First-principles data

Vanadium diffusion by exchange with a vacancy in TiAl3 (titanium trialuminide) (I4/mmm) (initial configuration V on Al site plus V(Al), ground-state pair has V shifted to the Ti site) was studied in PBEsol on r²SCAN geometries, where its local magnetic moment on V in the most stable configuration equals 0 μB.